Crystal & Space group & Functional & Bulk modulus [GPa] \\
\hline
Pd5GeAs & P4/mmm & r2SCAN & 166 \\
CuRhF6 & R-3 & r2SCAN & 55 \\
SrMg5Ga2 & Immm & r2SCAN & 41 \\
ScO & P63/m & r2SCAN & 113 \\
LaMgRu & Cmce & r2SCAN & 53 \\
Sc2VFe3 & P63/mmc & r2SCAN & 98 \\
C14H14N8NiO2 & P21/c & r²SCAN+rVV10 & 16 \\
ZrTi2Pt4Sb4 & I-42m & r2SCAN & 129 \\